Simulation summary

We ran RPBE ΔSCF on r2SCAN+rVV10 geometries on a C atom (in C4H10Ga; bonded to 2 H, C and Ga) of reacted GaEt3 (split into C4H10Ga (on Mo) and C2H5 (on Mo)) on clean (110) surface of molybdenum (adsorbed at an areal density of 0.89/nm²) (remark: not checked against measurements; other products may be lower) and found that its core-level C 1s binding-energy shift (relative to C bonded to 2 H, C and Ga in gaseous GaEt3, after adding the adsorbate-free surface's work function) is -1.21 eV.

We ran r2SCAN ΔSCF on r2SCAN+rVV10 geometries on a C atom (bonded to 3 H and Al; one of 2 alike) of intact adsorbed AlHMe2 on clean (111) surface of copper (adsorbed at an areal density of 1.14/nm²) (remark: not checked against measurements) and found that its core-level C 1s binding-energy shift (relative to C bonded to 3 H and Al in gaseous AlHMe2, after adding the adsorbate-free surface's work function) is -1.95 eV, its initial-state part of the C 1s shift (relative to C bonded to 3 H and Al in gaseous AlHMe2, after adding the adsorbate-free surface's work function) is 0.36 eV and its final-state (screening) part of the C 1s shift (relative to C bonded to 3 H and Al in gaseous AlHMe2, after adding the adsorbate-free surface's work function) is -2.31 eV.

When a C atom (bonded to 3 H and Si; one of 3 alike) of intact adsorbed SiHMe3 on Ru(0001), with a quarter layer of O in hcp hollows (2×2) (coverage 0.99 per nm²) is calculated with r2SCAN ΔSCF on r2SCAN+rVV10 geometries (remark: not checked against measurements; at best metastable, as a reacted form is lower), the core-level C 1s binding-energy shift (relative to C bonded to 3 H and Si in gaseous SiHMe3, after adding the adsorbate-free surface's work function) is -0.58 eV, the initial-state part of the C 1s shift (relative to C bonded to 3 H and Si in gaseous SiHMe3, after adding the adsorbate-free surface's work function) is 1.16 eV and the final-state (screening) part of the C 1s shift (relative to C bonded to 3 H and Si in gaseous SiHMe3, after adding the adsorbate-free surface's work function) is -1.74 eV.

We ran r2SCAN ΔSCF on r2SCAN+rVV10 geometries on a C atom (bonded to 2 C and N) of intact adsorbed aniline on bare (0001) β-Si3N4 (adsorbed at an areal density of 0.67/nm²) (remark: not checked against measurements; the surface is metastable, as it has a lower form) and found that its core-level C 1s binding-energy shift (relative to C bonded to N and 2 C in gaseous aniline) is -0.19 eV, its initial-state part of the C 1s shift (relative to C bonded to N and 2 C in gaseous aniline) is 1.39 eV and its final-state (screening) part of the C 1s shift (relative to C bonded to N and 2 C in gaseous aniline) is -1.58 eV.

When a C atom (in CO; bonded to O, and to Ir of the surface; one of 2 alike) of reacted CoCp(CO)2 (split into C5H5Co (on Ir) and 2 × CO (on Ir)) on clean (111) surface of iridium (adsorbed at an areal density of 0.98/nm²) is calculated with RPBE ΔSCF on r2SCAN+rVV10 geometries (remark: not checked against measurements; other products may be lower), the core-level C 1s binding-energy shift (relative to C bonded to O and Co in gaseous CoCp(CO)2, after adding the adsorbate-free surface's work function) is -1.19 eV.

When a C atom (in CH3; bonded to 3 H, and to Si of the surface) of reacted InMe3 (split into C2H6In (on O) and CH3 (on Si)) on dried amorphous SiO2, with strained, exposed Si and 1.4 free OH per nm² (coverage 0.69 per nm²) is calculated with HSE06 ΔSCF on r2SCAN+rVV10 geometries (remark: not checked against measurements; one small patch, and a learned potential made the glass; the surface is metastable, as it has a lower form; other products may be lower), the core-level C 1s binding-energy shift (relative to C bonded to 3 H and In in gaseous InMe3) is 1.29 eV.

We ran r2SCAN ΔSCF on r2SCAN+rVV10 geometries on a C atom (bonded to H and 2 C, and to Co of the surface) of intact adsorbed hexafluoroacetylacetone (enol) on bare CoSi2(111), ending in a Si-Co-Si trilayer (coverage 0.91 per nm²) (remark: not checked against measurements) and found that its core-level C 1s binding-energy shift (relative to C bonded to H and 2 C in gaseous Hhfac, after adding the adsorbate-free surface's work function) is -2.22 eV, its initial-state part of the C 1s shift (relative to C bonded to H and 2 C in gaseous Hhfac, after adding the adsorbate-free surface's work function) is 0.81 eV and its final-state (screening) part of the C 1s shift (relative to C bonded to H and 2 C in gaseous Hhfac, after adding the adsorbate-free surface's work function) is -3.03 eV.

When a C atom (in C8H10O2Ru; bonded to 3 H and C; one of 2 alike) of the adsorbed product of the step Ru(dmbd)(CO)3 → Ru(dmbd)(CO)2* + CO* (dmbd = 2,3-dimethylbutadiene) on clean (110) surface of tantalum (adsorbed at an areal density of 0.81/nm²) is calculated with r2SCAN ΔSCF on r2SCAN+rVV10 geometries (remark: not checked against measurements; the product may have lower forms; a charge-transfer final state, so the main line may lie higher), the core-level C 1s binding-energy shift (relative to C bonded to 3 H and C in gaseous Ru(dmbd)(CO)3, after adding the adsorbate-free surface's work function) is -0.97 eV and the final-state (screening) part of the C 1s shift (relative to C bonded to 3 H and C in gaseous Ru(dmbd)(CO)3, after adding the adsorbate-free surface's work function) is -1.62 eV.

We ran HSE06 ΔSCF on r2SCAN+rVV10 geometries on a C atom (in C2H6Ga; bonded to 3 H and Ga; one of 2 alike) of reacted GaMe3 (split into C2H6Ga (on F) and CH3 (on Al)) on amorphous Al2O3 with 7.2 F per nm² (coverage 0.90 per nm²) (remark: not checked against measurements; one small patch, and a learned potential made the glass; the surface is metastable, as it has a lower form; other products may be lower) and found that its core-level C 1s binding-energy shift (relative to C bonded to 3 H and Ga in gaseous GaMe3) is 1.37 eV.

We ran PBEsol ΔSCF on r2SCAN+rVV10 geometries on a C atom (bonded to H and 2 C; one of 3 alike) of intact adsorbed MgCp2 on Si(100)-(2×1), with one NH2 and one H on each dimer, and every NH2 on the same side of the row (coverage 0.85 per nm²) (remark: not checked against measurements; partly dissociated, with a bond stretched by over 18%) and found that its core-level C 1s binding-energy shift (relative to C bonded to H, 2 C and Mg in gaseous MgCp2) is -2.82 eV.

When a C atom (bonded to 1 C at 1.48 Å and 4 Si at 1.70 to 2.06 Å; 2.4 Å from the defect's centre; 4.0 Å into the 4H-SiC from the interface at the C face (000-1) of 4H-SiC) at interstitial C (charge -2; 5.9 Å into the 4H-SiC from the interface at the C face (000-1) of 4H-SiC) in a stack of SiO2 on the polar faces of 4H-SiC is calculated with HSE06 ΔSCF (remark: atoms' shifts narrowly missed their lab check; one small model of the interface; includes a wider rearrangement of the stack; atoms move off their sites), the core-level C 1s binding-energy shift (relative to the mean line inside the 4H-SiC without the defect) is -2.49 eV.

When a C atom (in C6H15O3Si; bonded to 2 H, O and C; one of 3 alike) of the adsorbed product of the step O-H* + Si(OEt)4 → O-Si(OEt)3* + EtOH on hydroxylated monoclinic HfO2(-111), with 2.3 terminal OH and 2.3 bridging OH per nm² (coverage 0.76 per nm²) is calculated with HSE06 ΔSCF on r2SCAN+rVV10 geometries (remark: not checked against measurements; the product may have lower forms), the core-level C 1s binding-energy shift (relative to C bonded to 2 H, O and C in gaseous Si(OEt)4) is -0.73 eV.

We ran PBEsol ΔSCF on r2SCAN+rVV10 geometries on a C atom (bonded to 3 H and C; one of 2 alike) of intact adsorbed ZnEt2 on bare amorphous InGaZnO4 (coverage 0.86 per nm²) (remark: not checked against measurements; one small patch, and a learned potential made the glass; at best metastable, as a reacted form is lower) and found that its core-level C 1s binding-energy shift (relative to C bonded to 3 H and C in gaseous ZnEt2) is -0.34 eV.

When a C atom (bonded to 2 N, and to Ti of the surface) of intact adsorbed 1,3-dimethylimidazol-2-ylidene on bare TiN (100) substrate (adsorbed at an areal density of 0.86/nm²) is calculated with r2SCAN ΔSCF on r2SCAN+rVV10 geometries (remark: not checked against measurements; the hole is probably overscreened in this small cell), the core-level C 1s binding-energy shift (relative to C bonded to 2 N in gaseous IMe, after adding the adsorbate-free surface's work function) is -1.54 eV and the final-state (screening) part of the C 1s shift (relative to C bonded to 2 N in gaseous IMe, after adding the adsorbate-free surface's work function) is -3.23 eV.

When a C atom (in CHO2; bonded to 2 O, and to Rh of the surface) of reacted HCOOH (split into CHO2 (on Rh) and H (on Rh)) on clean (111) surface of rhodium (adsorbed at an areal density of 1.01/nm²) is calculated with RPBE ΔSCF on r2SCAN+rVV10 geometries (remark: not checked against measurements; other products may be lower), the core-level C 1s binding-energy shift (relative to C bonded to H and 2 O in gaseous HCOOH, after adding the adsorbate-free surface's work function) is -3.75 eV.

When a C atom (bonded to 3 H and N; one of 2 alike) of intact adsorbed HNMe2 on clean (001)-oriented C54 TiSi2 surface (adsorbed at an areal density of 0.64/nm²) is calculated with PBEsol ΔSCF on r2SCAN+rVV10 geometries (remark: not checked against measurements; the thin slab distorts; the surface is metastable, as it has a lower form), the core-level C 1s binding-energy shift (relative to C bonded to 3 H and N in gaseous HNMe2, after adding the adsorbate-free surface's work function) is -1.22 eV.

We ran PBEsol ΔSCF on r2SCAN+rVV10 geometries on a C atom (bonded to 3 H and C) of intact adsorbed EtOH on bare AlN (10-10) substrate (adsorbed at an areal density of 1.08/nm²) (remark: not checked against measurements; at best metastable, as a reacted form is lower) and found that its core-level C 1s binding-energy shift (relative to C bonded to 3 H and C in gaseous EtOH) is -0.18 eV.

We ran RPBE ΔSCF on r2SCAN+rVV10 geometries on a C atom (bonded to O and Mo, and to Si and Ni of the surface) of intact adsorbed Mo(CO)6 on pristine (010) facet of Pnma NiSi (smallest lattice constant b) (adsorbed at an areal density of 0.89/nm²) (remark: not checked against measurements; the thin slab distorts; the surface is metastable, as it has a lower form; at best metastable, as a reacted form is lower; a bond of the surface opens) and found that its core-level C 1s binding-energy shift (relative to C bonded to O and Mo in gaseous hexacarbonylmolybdenum, after adding the adsorbate-free surface's work function) is -4.41 eV.

We ran r2SCAN ΔSCF on r2SCAN+rVV10 geometries on a C atom (bonded to 2 O and C, and to Ru of the surface) of intact adsorbed acetic acid on bare RuAl (110) substrate (adsorbed at an areal density of 1.00/nm²) (remark: not checked against measurements) and found that its core-level C 1s binding-energy shift (relative to C bonded to 2 O and C in gaseous AcOH, after adding the adsorbate-free surface's work function) is -3.68 eV, its initial-state part of the C 1s shift (relative to C bonded to 2 O and C in gaseous AcOH, after adding the adsorbate-free surface's work function) is 0.60 eV and its final-state (screening) part of the C 1s shift (relative to C bonded to 2 O and C in gaseous AcOH, after adding the adsorbate-free surface's work function) is -4.28 eV.